First-principles data

* Sc3CuZn3Si2 (10-10) (#189), 11.1 Å film: DFT (r2SCAN) calculated band gap 0.00 eV
* HfRhPtAl (#119): r²SCAN-L density of states within about 0.4 eV of the Fermi level 0.347 states/eV per atom
* Pd2SnSe3 (0001) (#164), 15.0 Å film: r²SCAN+SOC work function 4.75 eV
* Zr3TiMoC5 (#8), neutral Mo_Zr (site 1 of 3), 30-atom cell: DFT-PBEsol density of states within about 0.4 eV of the Fermi level 0.297 states/eV per atom
* AgAuIn2O4 (#10): hybrid DFT (HSE06) density 8.403 g/cm³, mean distance to the nearest neighbour 2.092 Å, mean distance from Ag to its 2 nearest neighbours 2.111 Å, mean distance from Au to its 2 nearest neighbours 2.029 Å
* WRuCu2Al6 (#5), Au_Cu (14-fold site), 1 in 6: hybrid DFT (HSE06) substitution energy -0.47 eV
* Bi2Sb4S3Te6 (#8), sheet, 1 layer: rVV10 calculated smallest direct gap 0.881 eV
* V4Fe5Ga (110) (#123), 4.0 Å film: DFT-PBEsol (remark: doubtful) net moment 0.22 μB/atom
* Sc2Ru3In (100) (#65), 8.8 Å film: DFT-PBEsol density of states within about 0.2 eV of the Fermi level 1.113 states/eV per atom
* CrB2 (chromium diboride) (#194), neutral Cr_B (site 2 of 3), 48-atom cell, Cr-rich: MACE-MPA-0 (machine-learned potential) defect formation energy 4.17 eV
* Ti8AlSb2 (100) (#12), 13.3 Å film: DFT (r2SCAN) density of states within about 0.2 eV of the Fermi level 1.166 states/eV per atom
* Mg4Pt2Ag (#166): PET-MAD-S 1.6 (machine-learned potential) lowest optical phonon at the zone centre (negative if imaginary) 64.44 cm⁻¹